{"compound": "AgAlCuGaO4", "space_group": "I-4", "method": "DFT-HSE06", "remark": "doubtful: the cell and its end members may not have kept one structure", "energy of mixing ΔE_mix (reference states: Ag2GaAlO4 and Cu2GaAlO4, both in space group I-4) [meV/atom]": 20.23}